First-principles data

r²SCAN+rVV10 run on freestanding (210)-oriented film of rocksalt MgO (Fm-3m, 11 cation layers thick), uncovered surfaces (remark: not checked against measurements) finished: surface stress f along the 4.19 Å cell axis (f > 0 for tension) = 4.90 N/m, surface stress perpendicular to the 4.19 Å cell edge (tensile positive) = -1.78 N/m, shear surface stress abs(f_12) (axis 1 along the 4.19 Å lattice vector) = 0.00 N/m